Calculated properties

r²SCAN run on LiAgVO₄ in I2₁2₁2₁ finished: atomic volume = 11.5 A^3/atom